First-principles data

compound & method & remark & result \\
\hline
I$\bar{4}$2d ZnSnAs$_2$(100)/P2$_1$2$_1$2$_1$ As$_2$O$_5$(100) stack & r2SCAN+rVV10 & - & work of separation W$_{sep}$ 1.41 J/m²; shortest film–substrate distance 1.72 Å; dipole-induced potential shift at the interface -1.25 eV \\
Pm$\bar{3}$m KTaO$_3$(110)/Fm$\bar{3}$m HfO$_2$(110) stack & r2SCAN+rVV10 & - & work of separation W$_{sep}$ 1.94 J/m²; shortest film–substrate distance 1.91 Å; dipole-induced potential shift at the interface 0.408 eV \\
Fm-3m Pt(111) on I4/mcm Co2B(101) & r2SCAN+rVV10 & - & work of separation W$_{sep}$ 4.60 J/m²; shortest film–substrate distance 2.09 Å; contact potential V$_c$ 1.30 eV \\
Fm$\bar{3}$m Ir(100)/P6$_3$mc GaN(11$\bar{2}$0) stack & r2SCAN+rVV10 & this method failed a lab check: work of separation & work of separation W$_{sep}$ 3.19 J/m² \\
NiAl(110) on Sr-ended SrZrO3(101) (orthorhombic perovskite structure) & r2SCAN+rVV10 & this method failed a lab check: a work of adhesion's change between two substrates & work of separation W$_{sep}$ 1.51 J/m²; W$_{adh}$ (upper limit 2 × metal surface energy) 1.51 J/m²; equilibrium contact angle 104 degrees \\
P-3m1 CaMg2N2(10-11) on F-43m ZnSe(110) & r2SCAN+rVV10 & - & work of separation W$_{sep}$ 0.557 J/m²; shortest film–substrate distance 1.98 Å; dipole-induced potential shift at the interface -1.56 eV \\
Fm$\bar{3}$m CsF(100)/I$\bar{4}$ Cu$_2$ZnGeTe$_4$(001) stack & r2SCAN+rVV10 & - & work of separation W$_{sep}$ 0.491 J/m²; shortest film–substrate distance 1.95 Å; dipole-induced potential shift at the interface -2.67 eV \\
P-3m1 CaO2H2(0001) on P4/nmm AcOCl(001) & r2SCAN+rVV10 & - & work of separation W$_{sep}$ 0.224 J/m²; shortest film–substrate distance 2.36 Å; dipole-induced potential shift at the interface -0.347 eV \\
I4/mmm ZrAl3(001) on Pm-3m BaSnO3(100), fit 3 & r2SCAN+rVV10 & this method failed a lab check: work of separation & work of separation W$_{sep}$ 2.59 J/m² \\
P63mc BeO(10-10) on F-43m BeSe(100) & r2SCAN+rVV10 & - & work of separation W$_{sep}$ 0.775 J/m²; shortest film–substrate distance 1.61 Å; dipole-induced potential shift at the interface -1.62 eV \\
Fm$\bar{3}$m NbN(100)/Fm$\bar{3}$m MgO(100) stack, lattice match 2 & r2SCAN+rVV10 & this method failed a lab check: work of separation & work of separation W$_{sep}$ 2.29 J/m² \\
I$\bar{4}$2m Cu$_2$WS$_4$(001)/Pnma BeAl$_2$O$_4$(101) stack & r2SCAN+rVV10 & - & work of separation W$_{sep}$ 0.423 J/m²; shortest film–substrate distance 2.21 Å; dipole-induced potential shift at the interface -0.386 eV \\
Pm$\bar{3}$m LaB$_6$(111)/P3$_1$21 Se(10$\bar{1}$0) stack & r2SCAN+rVV10 & this method failed a lab check: work of separation & work of separation W$_{sep}$ 0.895 J/m² \\
Fm$\bar{3}$m SrF$_2$(111)/Fm$\bar{3}$m NaBr(100) stack & r2SCAN+rVV10 & - & work of separation W$_{sep}$ 0.250 J/m²; shortest film–substrate distance 2.46 Å; dipole-induced potential shift at the interface -0.263 eV \\
P6$_3$/mmc Hf(0001)/I4mm BaSrTi$_2$O$_6$(100) [perovskite (110)] stack & r2SCAN+rVV10 & this method failed a lab check: work of separation & work of separation W$_{sep}$ 2.75 J/m² \\
P63/mmc PtSb(10-10) on Fm-3m NaH(100) & r2SCAN+rVV10 & this method failed a lab check: work of separation & work of separation W$_{sep}$ 0.273 J/m² \\